We ran r2SCAN with a full core hole on the mean spectrum of 32 random O atoms in Ga2O3 with an amorphous structure (defect-free, 1 eV broadening, energy axis calibrated against the measured ZnO peak) (remark: such values missed their lab check; a learned potential made the glass) and found that its photon energy at which the O K-edge absorption cross section first reaches 0.25 Mb is 532.84 eV, its center of gravity of the O K-edge absorption from 528 to 548 eV is 538.95 eV, its energy of the 1st of 2 peaks in the oxygen K-edge X-ray absorption spectrum is 534.5 eV and its energy position of oxygen K-edge XANES peak 2 of 2 is 538.5 eV.
We ran TASK on r2SCAN geometries on heavily cadmium-doped InP (F-43m, 1.2×10²¹ dopant atoms/cm³ on 6.25% of the indium sites) (periodic doping, neutral charge state, lattice vectors held at pristine r2SCAN+rVV10 values, SOC off) (remark: not checked against measurements) and found that its impurity potential seen by holes 0.25 eV from E_V at a crystal momentum transfer of 0.76 Å⁻¹ (rms matrix element × V_cell) is 76 eV Å³.